Computed values

Sc4Al3InO12 in P-1 | SevenNet-0+D3(BJ) (machine-learned potential) (remark: doubtful: the cell and its end members may not have kept one structure) | ΔH_mix relative to ScAlO₃ (Pnma) and ScInO₃ (Pnma): 29.69 meV atom⁻¹